Computed values

- monoclinic hafnium dioxide [#14], substitutional selenium impurity at the oxygen site, charge -1, spin 1/2, on the O site with 3 Hf at a mean 2.08 Å, about C1 symmetry, nucleus: Hf with 6 O at 2.13 to 2.25 Å and 1 Se at 2.47 Å, with the most spin: hybrid DFT (HSE06) (remark: hardly checked against measurements for such a metal; the orbital term is left out, and may be large; the isotropic part lacks core polarization) isotropic component of the ¹⁷⁷Hf hyperfine tensor -26.7 MHz, axial part (A∥ − A_iso)/2 of the ¹⁷⁷Hf hyperfine tensor -6.59 MHz